First-principles data

We ran HSE06 on r2SCAN+rVV10 geometries on Pca2₁ Hf0.5Zr0.5O2 with 6.25% Zn on cation sites, compensated by vacancies on 3.12% of O sites (zero external stress, single Hf15Zr15Zn2O62 SQS cell, concerted ferroelectric switching by O migration across the cation layers via Pbcm) and found that its theoretical energy band gap (at the transition state) is 4.77 eV. We ran r2SCAN+rVV10 on an Al atom (bonded to O and 2 C, and to Ni of the surface) of intact adsorbed AlMe2(OiPr) on pristine NiAl(110) (areal coverage of 1.08 per square nanometer) and found that its aluminum–oxygen bond length is 1.86 Å, its length of the shortest aluminum–carbon bond is 1.97 Å, its longest Al–C bond length is 1.98 Å, its distance from adsorbate Al to the bonded surface Ni atom is 2.57 Å and its height above the topmost non-hydrogen atom of the adsorbate-free surface is 2.3 Å. We ran ωB97M-V//ωB97X-D3(BJ) on the gas-phase dissociative ionization e⁻ + GaH2(OEt) → GaH(OEt)⁺ + H + 2 e⁻ (remark: not checked against measurements) and found that its thermodynamic threshold energy at 0 K is 10.24 eV. When an O atom (bonded to 3 In; 2.91 Å from the defect) at an O vacancy holding one H (charge -1; as H on metal; the missing O was bonded to 3 In; nearest metals In at 1.5 Å, In at 2.1 Å, In at 2.4 Å, Zn at 2.4 Å and In at 3.6 Å) in amorphous InZnO_x (In/Zn = 2/1) is calculated with LAK on r2SCAN geometries (remark: such values missed their lab check; a learned potential made the glass; it may ionize in a larger cell; metals trap two of the electrons, and in HSE06 such forms are almost never as stable as charge +1; includes a lasting rearrangement of the glass), the electric quadrupole coupling constant C_Q of the O-17 nucleus is 4.99 MHz. We ran transition-state theory on r2SCAN+rVV10 on the reaction O-H* + MoCp2H2 → O-MoH2(C5H5)* + CpH (MoCp2H2 = bis(cyclopentadienyl)dihydridomolybdenum) on OH-terminated amorphous SiO2 (4.1 OH nm⁻²) (surface cell area 1.45 nm², p = 10 Pa) (remark: this method missed its lab check on sticking probabilities; one patch of a glass that a learned potential made; the adsorbed and transition states count from slightly different forms of the surface; the reference surface relaxed to a lower form; the slab has a lower form; with estimated vibrations) and found that its log10 of the first-order pre-exponential factor for reaction of the adsorbed species in s⁻¹ at 250 °C is 13.0 and its log10 of the forward rate constant from the adsorbed state (s⁻¹) at 250 °C is 1.7. When RuO4 adsorbed on a full inhibitor layer of 2,2,6,6-tetramethyl-3,5-heptanedione (enol) (bound by Hthd → C11H19O2* + ½ H2; 1.9 per nm²), less one molecule per cell, on bare Ru(0001) (1.57 nm² cell) is calculated with transition-state theory on r2SCAN+rVV10 (remark: not checked against measurements; the adsorbed precursor has a lower state, perhaps behind a barrier; with estimated vibrations), the Arrhenius E_des for intact molecular desorption at 250 °C is 4.90 eV, the log10 of the attempt frequency for molecular desorption in s⁻¹ at 250 °C is 17.7, the log10 of the first-order rate constant for molecular desorption in s⁻¹ at 150 °C is -40.7, the log10 of the first-order rate constant for molecular desorption in s⁻¹ at 250 °C is -29.5 and the log10 of the first-order rate constant for molecular desorption in s⁻¹ at 350 °C is -21.9. When an O atom (bonded to 3 Ga and 1 Zn; to 2 Ga and 1 Zn without the defect; 3.12 Å from the defect) at interstitial H (charge -1; as a hydroxyl; nearest metals Ga at 2.3 Å, Ga at 2.8 Å, In at 2.9 Å, Zn at 2.9 Å and In at 3.3 Å) in a-In–Ga–Zn–O with cation ratio In:Ga:Zn = 2:2:1 is calculated with LAK on r2SCAN geometries (remark: such values missed their lab check; a learned potential made the glass; metals trap two of the electrons, and in HSE06 such forms are almost never as stable as charge +1; includes a lasting rearrangement of the glass), the electric quadrupole coupling constant C_Q of the O-17 nucleus is 3.67 MHz. We ran PBEsol on wurtzite AlN with Mg on 6.25% of the cation sites and compensating vacancies on 2.08% of the N sites (zero external stress, random alloy modelled by one Al45Mg3N47 SQS) and found that its static dielectric constant in the c-plane, strain-clamped is 8.45 and its static dielectric constant along c at fixed strain is 10.08. When the dissociation of gaseous Hf(NH2)4 into Hf(NH2)3 and NH2 is calculated with B2GP-PLYP-D3(BJ)//ωB97X-D3(BJ) (remark: not checked against measurements), the bond dissociation energy (BDE) at 0 K is 4.59 eV. We ran rev-vdW-DF2 on inward diffusion of O at the Co/Si-terminated CoSi(100) surface (1.3 O atoms/nm², from its most stable site on the surface to that up to 2.15 Å deep) (remark: not checked against measurements) and found that its overall activation energy (no ZPE) is 3.03 eV, its zero-point vibrational energy (ZPVE) correction to the barrier height is 0 eV and its frequency prefactor evaluated at 300 °C is 4.9e+12 s⁻¹. We ran LAK on r2SCAN geometries on an O atom (bonded to 1 In, 1 Ga and 1 Zn; 3.24 Å from the defect) at interstitial H (charge -1; as a hydroxyl; nearest metals Ga at 2.4 Å, Ga at 2.5 Å, Zn at 2.5 Å, Zn at 2.7 Å and In at 2.9 Å) in low-density amorphous InGaZnO4 (5.53 g/cm³) (remark: such values missed their lab check; a learned potential made the glass; metals trap two of the electrons, and in HSE06 such forms are almost never as stable as charge +1; includes a lasting rearrangement of the glass) and found that its electric quadrupole coupling constant C_Q of the O-17 nucleus is 4.59 MHz. We ran optB88-vdW//r2SCAN+rVV10 on the reaction HCOOH → O2CH* + H* (by O-H scission) on bare Cu(111) (0.88 nm² cell) (remark: r2SCAN+rVV10 missed its lab check on barriers) and found that its activation barrier relative to the adsorbed state is 0.65 eV and its saddle-point energy relative to the isolated reactants is 0.20 eV.